[hybrid DFT (HSE06)] SnSbO4 (space group No. 65): calculated minimum direct band gap = 2.10 eV, calculated band-gap energy (incl. SOC) = 1.21 eV, calculated minimum vertical band gap in the presence of SOC = 2.10 eV
[DFT (r2SCAN)] PbAg2Cs2F6 (space group No. 12): r2SCAN band gap without spin-orbit coupling = 3.19 eV